DFT results

wurtzite GaN alloyed with Ca and Si at 16.7% and 16.7% of the cation sites, respectively, (0001) film at +2% biaxial strain, one quasi-random Ga32Ca8Si8N48 cell | LDA (remark: not checked against measurements) | static permittivity perpendicular to c (at fixed strain): 11.79 | static permittivity along c (at fixed strain): 12.12
wurtzite AlN with Zn on 16.7% of the cation sites and Ti on 16.7% of the cation sites, (0001) film at -1% biaxial strain, one quasi-random Al32Zn8Ti8N48 cell | LDA (remark: not checked against measurements) | static permittivity perpendicular to c (at fixed strain): 10.21 | static permittivity along c (at fixed strain): 12.46
wurtzite AlN with Er on 41.7% of the cation sites, stress-free, one quasi-random Al28Er20N48 cell | PBEsol | static permittivity perpendicular to c (at fixed strain): 10.77 | static permittivity along c (at fixed strain): 13.98
wurtzite-type Al0.67Sc0.33N with boron substituted on 8.33% of the cation sites, (0001) film at -1% biaxial strain, one quasi-random Al28Sc16B4N48 cell | LDA (remark: not checked against measurements) | static permittivity perpendicular to c (at fixed strain): 10.51 | static permittivity along c (at fixed strain): 18.33
wurtzite Al0.75Sc0.25N in which Ca replaces 4.17% of the cations and O replaces 4.17% of the anions, stress-free, one quasi-random Al34Sc12Ca2N46O2 cell | LDA | static permittivity perpendicular to c (at fixed strain): 9.51 | static permittivity along c (at fixed strain): 13.11
wurtzite AlN with Mg on 16.7% of the cation sites and Hf on 16.7% of the cation sites, stress-free, one quasi-random Al32Mg8Hf8N48 cell | HSE06 | static permittivity perpendicular to c (at fixed strain): 8.83 | static permittivity along c (at fixed strain): 12.02
wurtzite-type AlN with yttrium substituted on 16.7% of the cation sites, stress-free, one quasi-random Al40Y8N48 cell | r2SCAN+rVV10 | static permittivity perpendicular to c (at fixed strain): 9.15 | static permittivity along c (at fixed strain): 11.35
wurtzite GaN alloyed with Li and Si at 12.5% and 25% of the cation sites, respectively, stress-free, one quasi-random Ga30Si12Li6N48 cell | LDA (remark: not checked against measurements) | static permittivity perpendicular to c (at fixed strain): 9.78 | static permittivity along c (at fixed strain): 10.80